compound	space group	system	functional	remark	result	measured
Ni2InSb	Pmn21	-1.5% uniaxial strain along [001]	RPBE	-	average volume per atom 17.4 Å³ per atom	-
MnCoAlSi	F-43m	-0.75% [111] uniaxial strain	GGA-PBE	without LO-TO splitting	maximum zone-center phonon frequency (no LO-TO splitting) 374 cm-1	-
HfZr2Ti2N5	R-3m	-	GGA-PBEsol	-	average volume per atom 10.7 Å³ per atom	-
Sc2CrN2O2	P-6m2	-	GGA-PBEsol	-	calculated energy band gap 0.00 eV	-
LiAu2N	P4/mmm	-	DFT-LDA	-	min. optical phonon freq. at Γ (imag. as negative) -38.67 cm-1	-
VSnS4	P-3m1	-	HSE	-	largest atomic spin magnetic moment 1.077 μ_B	-
RbNi2As2	I4/mmm	-	GGA-PBE	-	density of states within about 0.2 eV of the Fermi energy 0.570 states/eV per atom	-
W2S3Te	P3m1	-3.6% uniaxial strain along [1-100]	HSE	-	calculated energy band gap 1.06 eV	-
CuCo2S4	Fd-3m	-0.8% biaxial strain in the (001) plane	PET-OMat-S (machine-learned potential)	-	total energy per atom referenced to zero strain 0.789 meV per atom; direction-averaged in-plane stress σip (positive for tension) -1.173 GPa	-
Mo4S2Se3Te3	P3m1	-	optB88-vdW	doubtful: it includes the strain energy of another functional's geometry	E_form -0.51 eV per atom	-
2H-SiC	P6_3mc	-	GGA-PBE	-	cell length a 3.092 Å; length of lattice vector c 5.074 Å; crystallographic density Dx 3.170 g/cm^3; nearest-neighbor distance averaged over all atoms 1.893 Å; shortest C–X distance (X in the first shell) 1.893 Å; first-shell C bond distance (max.) 1.907 Å	a = 3.076, c = 5.058 Å (2H), density 3.2 g/cm³ (2H wurtzite, single crystal, X-ray density, X-ray diffraction)
wurtzite AlN	P63mc	-	PBEsol0	-	calculated minimum direct band gap 6.340 eV	band gap 6.2 eV (wurtzite, 298 K)
W4SSe6Te	Cm	-	r2SCAN+D3(BJ)	doubtful	effective mass of electrons 0.50 m_0	-
Ta2WN3	R32	-	SevenNet-l3i5 (machine-learned potential)	-	E_form -0.80 eV per atom	-
GeBi2Te4	-	sheet, -1.6% uniaxial strain in its plane, at right angles to a shortest lattice vector	HSE06@PBE	-	calculated minimum direct band gap 1.470 eV	-
NiPd	Pm-3m	at 1.5 GPa	GGA-PBEsol	-	net spin moment 0.46 Bohr magnetons per atom	-
CsCo2As2	I4/mmm	-	MS2	-	density of states within about 0.2 eV of the Fermi energy 0.337 states/eV per atom	-
Cd5Zn3S8	Cm	-	MACE-MPA-0+D3(BJ) (machine-learned potential)	-	min. optical phonon freq. at Γ (imag. as negative) 32.82 cm-1	-
CdI2	-	ultrathin sheet	PBEsol+D3	-	min. optical phonon freq. at Γ (imag. as negative) 58.00 cm-1	-
Ga3AlPAs3	Amm2	+1.6% [010] uniaxial strain	DFT-LDA	-	hole effective mass (harmonic mean over directions) 0.139 m_0; total energy per atom referenced to zero strain 2.093 meV per atom; σ_uniaxial (tensile > 0) 1.913 GPa	-
Pd6GeSi2	P-62m	(0001) biaxial strain, ε = +3%	r²SCAN	-	density of states within about 0.2 eV of the Fermi energy 0.200 states/eV per atom; direction-averaged in-plane stress σip (positive for tension) 2.753 GPa	-
VFeO3	R-3	-	r²SCAN	-	net spin moment 0.60 Bohr magnetons per atom	VFeO3 (phase not stated): saturation moment per atom 0.03 μB (4.2 K, at 11 kG, weak net moment, vibrating coil magnetometer)
HfTiSe2Te2	-	sheet, -2% biaxial strain in its plane	PET-MAD-S 1.6 (machine-learned potential)	-	total energy per atom referenced to zero strain 7.825 meV per atom; mean normal membrane stress (tension positive) -1.608 N/m	-
BiSbO4	Cmmm	+2.4% [010] uniaxial strain	TPSS	-	total energy per atom referenced to zero strain 5.201 meV per atom; σ_uniaxial (tensile > 0) 4.766 GPa	-